{"formula": "a free-standing (011) film of 8 cation layers cut from polar orthorhombic (Pca21) Hf0.5Zr0.5O2", "case": "polar axis c, Hf and Zr in alternate planes, with 3 HF taken up on each face per 37 Å² cell", "xc": "r2SCAN+rVV10", "remark": "not checked against measurements; the bare film is only metastable; sensitive to the arrangement of H", "ionisation energy change ΔIE from the bare film (bulk band-edge reference, two-face average) [eV]": 1.40}